At the HSE06 level, YZr2N3 [I4/mmm] shows a calculated energy band gap of 0.00 eV.